crystal, symmetry, case, functional, remark, result
cubic Rh (metallic rhodium), Fm-3m, W substituting for Rh at the (111) coherent twin boundary, PBEsol on r2SCAN geometries, not checked against measurements, "segregation energy at the site closest to the fault plane (negative = bound) -0.060 eV; minimum segregation energy among sites near the fault, negative if attractive -0.098 eV"
surface reaction AlH(CH3)_ads → AlH_ads + CH3_ads at the Al/Ni-terminated (110) surface of NiAl, -, -, optB88-vdW//rev-vdW-DF2, this method puts whole depositions too far uphill, "reaction energy relative to isolated adsorbed species, without coadsorbate interactions 0.87 eV"
NiGe2, Cmce, "r2SCAN structure, axes c < b < a", LAK + Boltzmann transport with a constant relaxation time, the same calculation in r2SCAN missed its lab check on Hall coefficients for a constant mean free path, "normal Hall coefficient at 295 K (low field along a, negative for n-type conduction) 3.76 ×10⁻¹⁰ m³/C; low-field Hall coefficient R0 for H ∥ b at T = 295 K -0.839 ×10⁻¹⁰ m³/C; normal Hall coefficient at 295 K in a weak magnetic field parallel to c (negative for n-type conduction) -1.71 ×10⁻¹⁰ m³/C; orientationally averaged weak-field ordinary Hall coefficient at 295 K 0.406 ×10⁻¹⁰ m³/C"
gaseous BH2(SMe), -, name: (methanethiolato)borane, CCSD(T)//ωB97X-D3(BJ), not checked against measurements, vertical ionization potential 10.22 eV; ionization energy (adiabatic) 9.75 eV
cubic Y2O3, Ia-3, "Al on Y's site next to interstitial H, charge +1, C1 symmetry, local vibrational mode: the 2nd highest of 6, a bend or wag of H across its bond to O", HSE06 at r2SCAN's lattice, the structure may be metastable in r2SCAN, ν_harm 1029 cm⁻¹
diamond cubic elemental silicon, -, "C at an interstitial site, charge -1, spin 1/2, about Cs symmetry, nucleus: Si with 4 Si at 2.37 to 2.44 Å, 3.36 Å from the atom with the most spin", r2SCAN on HSE06 geometries, the isotropic part lacks core polarization, Fermi-contact hyperfine coupling a for silicon-29 -61.4 MHz; ²⁹Si anisotropic hyperfine parameter b (with A∥ = a + 2b) 2.89 MHz
gas-phase reaction VOCl3 + NH3 → VOCl2(NH2) + HCl, -, -, ωB97M(2)//PBE0-D3(BJ), not checked against measurements; the barrier from the reactants' complex may be much higher, "Δ‡H (one step, 298 K, from separated reactants) 83.3 kJ mol⁻¹"
hydroxylated α-Al2O3(0001) surface with 15.3 bridging OH groups per nm², -, "C atom (in C3H7Cl2Si; bonded to 2 H, C and Si) of the adsorbed product of the step O-H* + Si(nPr)Cl3 → O-Si(nPr)Cl2* + HCl, θ = 0.73 nm⁻²", r2SCAN ΔSCF on r2SCAN+rVV10 geometries, "its lab check passed, but had no case like this; the product may have lower forms", "C 1s core ionization energy (relative to the vacuum level of the surface with no adsorbate, calibrated using one experimental peak) 288.38 eV"
MoP, P-6m2, -, RPBE on rescaled r2SCAN geometries, -, heat of formation -0.63 eV/atom
aqueous Si–N bond cleavage in Si(NH2)3-NH2 (Si3N4 cluster model) by H2O with the assistance of HF, -, "3 additional explicit water molecules, 1 M etchant, associative mechanism", LC-ωPBE-D3(BJ)/SMD//B3LYP-D4, this method missed its lab check; ωB97M-V's Si-N barriers are far below those from measured etch rates, Gibbs free energy of activation ΔG‡ at 25 °C for the greatest climb from the reactants or any previously reached minimum (whether or not on the path) 59.4 kJ mol⁻¹; base-10 logarithm of the per-bond Eyring rate in s⁻¹ at 25 °C and an etchant concentration of 1 mol L⁻¹ 2.4
N on O's site in amorphous In-Ga oxide (In:Ga = 1:2), -, "at an O site originally bonded to Ga at 1.93 Å, Ga at 1.95 Å, Ga at 1.97 Å, In at 2.15 Å, Fermi level at the conduction band minimum, against ½N2 and ½O2", HISS, "a learned potential made the glass; not checked against measurements, and a related check on crystals missed; a single hole may be bound too weakly; one site in one model; may include the glass's own relaxation; includes a lasting rearrangement of the glass", E_f (q = 0) 4.88 eV
CH3CH(CH3)OH* dissociation into CH3CH(CH3)O* and H* on the Si-terminated C49-TiSi2(021) surface (a < c < b), -, -, harmonic transition-state theory on r2SCAN+rVV10//rev-vdW-DF2, the same calculation in rev-vdW-DF2 missed its lab check on barriers, "decadic logarithm of the forward rate coefficient in s⁻¹ at 200 °C 10.1; decadic logarithm of the forward rate coefficient in s⁻¹ at 300 °C 10.5; decadic logarithm of the forward rate coefficient in s⁻¹ at 400 °C 10.8; lg(k_rev/s⁻¹) at 300 °C, site-normalised, unit coverages -3.8; log10 of the reactive sticking coefficient at 300 °C -0.4"
gas-phase dissociative attachment (e + TaCl4(OCH2CF3) → OCH2CF3⁻ + TaCl4), -, -, r2SCAN-D4//ωB97X-D3(BJ), not checked against measurements, "Eth (thermochemical, 0 K) 1.63 eV"
initially bare wurtzite ZnO(10-10) with 0.7 × 10¹⁴ O cm⁻² each replaced by 2 Br, -, 1.34 nm² surface cell, r2SCAN+rVV10, -, "mean net atomic charge (Bader) before modification, surface Zn that gains 1 added Br neighbors 1.26 e; mean net atomic charge (Bader) after modification, surface Zn with 1 added Br neighbors 1.24 e; ⟨d(Zn–O)⟩ of the intact back bonds before modification for surface Zn bonded to 1 of the added Br atoms 1.929 Å; mean d(Zn–O) of intact back bonds, post-modification, surface Zn with 1 added Br 1.957 Å"
amorphous SiO2 with 4.1 OH per nm², -, "etch step (*O)SiF3 + H2(g) → *OH + SiHF3(g) (H2 breaking the last Si-O back bond; once the site has reacted with 2 HF), at the Si that starts bonded to F at 1.56, F at 1.57, F at 1.57 and O at 1.60 Å, whose 1.60 Å bond breaks, 1.45 nm² cell", HSE06-D3(BJ)//r2SCAN+rVV10 with a ωB97M-V cluster correction, "not checked against measurements; a better way to the gas may need less; one patch of a glass that a learned potential made; one site of one small amorphous model; the surface is metastable, as it has a lower form", desorption energy of the gas-phase product 0.46 eV
the gas-phase reaction Ga(OAc) → Ga + OAc, -, -, PBE0-D3(BJ), -, d(Ga-O) to the leaving ligand in the reactant 2.127 Å; summed Wiberg-Mayer bond order to the departing ligand 0.79; total Bader charge of the departing ligand in the reactant complex -0.75 e; electronic dissociation energy to frozen fragments 461 kJ mol⁻¹